{"compound": "MgNi", "space_group": "P63/mmc, #194", "system": "(10-10)-oriented surface, 4.3-Å-thick slab", "method": "r2SCAN+rVV10", "remark": "doubtful: it includes the strain energy of another functional's geometry", "surface formation energy [J m-2]": 1.67}
{"compound": "CsAcS2", "space_group": "R-3m, #166", "method": "hybrid DFT (HSE06)", "unit cell dimension a [angstrom]": 4.474, "lattice parameter c [angstrom]": 24.28, "density [g/cm3]": 5.018, "average nearest-neighbor distance [angstrom]": 3.159, "closest atom–atom distance [angstrom]": 3.015}
{"compound": "IrCo2Al", "space_group": "P4/mmm", "system": "(110) surface, 9.2 Å film", "method": "DFT (PBEsol)", "computed E_g [eV]": 0.00}
{"compound": "Mg2SnGeN4", "space_group": "Pmn21, #31", "system": "Au replacing Mg (Au_Mg), on 1 of 8 sublattice sites", "method": "DFT (PBEsol)", "total spin moment m_s of the cell [μB]": 1, "maximum spin magnetic moment on a single atom [μB]": 0.240}
{"compound": "AgAlO2", "space_group": "I-42d", "system": "(110) surface, 8.7 Å film", "method": "hybrid DFT (HSE06)", "E_vac − E_VBM [eV]": 6.76}
{"compound": "LaPtI", "space_group": "P-3m1, #164", "system": "atomically thin sheet, 1L", "method": "rVV10", "enthalpy of formation [eV atom⁻¹]": -1.44}
{"compound": "K5AuO2Te", "space_group": "P4/mmm", "system": "neutral Te vacancy, 36-atom cell", "method": "r2SCANh", "computed widest DOS gap near the Fermi level E_F [eV]": 1.565, "computed HOMO-LUMO gap [eV]": 0.328}
{"compound": "In5PAs2Sb2", "space_group": "I-4m2", "system": "(100) surface, 4.4 Å film", "method": "DFT (PBEsol)", "E_vac − E_VBM [eV]": 4.70}
{"compound": "InAl2BP4", "space_group": "Cm, #8", "system": "neutral missing P atom (v_P) (site 3 of 4), supercell of 32 atoms", "method": "DFT (LDA)", "computed HOMO-LUMO gap [eV]": 0.000}
{"compound": "Sb2SnSe5", "space_group": "P1, #1", "method": "rev-vdW-DF2", "average volume per atom [Å^3/atom]": 32.4}
{"compound": "Rb4IrO4", "space_group": "C2/m, #12", "system": "neutral missing Rb atom (v_Rb) (6-fold site), supercell of 36 atoms", "method": "r2SCAN0", "computed widest DOS gap near the Fermi level E_F [eV]": 1.915, "total spin moment m_s of the cell [μB]": 11, "maximum spin magnetic moment on a single atom [μB]": 1.478}
{"compound": "HgCoC4N4S4", "space_group": "I-4", "system": "B substituting for C, 12.5% B", "method": "hybrid DFT (HSE06)", "computed HOMO-LUMO gap [eV]": 1.563, "total spin moment m_s of the cell [μB]": 7, "maximum spin magnetic moment on a single atom [μB]": 2.839}
{"compound": "ZrTiSn", "space_group": "P4/nmm, #129", "system": "(101)-oriented surface, 10.6-Å-thick slab", "method": "HSE12", "workfunction [eV]": 2.74}
{"compound": "K2MgH4", "space_group": "I4/mmm, #139", "system": "(001)-oriented surface, 13.4-Å-thick slab", "method": "PBEsol+D3(BJ)", "remark": "doubtful", "computed E_g [eV]": 3.72}
{"compound": "In5Ga2As7", "space_group": "P1, #1", "system": "neutral Ga antisite on the In site (Ga_In) (site 5 of 5), relative to the pure elements, supercell of 28 atoms", "method": "DFT (r2SCAN)", "formation energy E_f [eV]": -0.06}
{"compound": "Zr5BSn3", "space_group": "P63/mcm, #193", "system": "neutral missing Sn atom (v_Sn), relative to the pure elements, supercell of 36 atoms", "method": "WC", "remark": "doubtful: it includes the strain energy of another functional's geometry", "formation energy E_f [eV]": 3.92}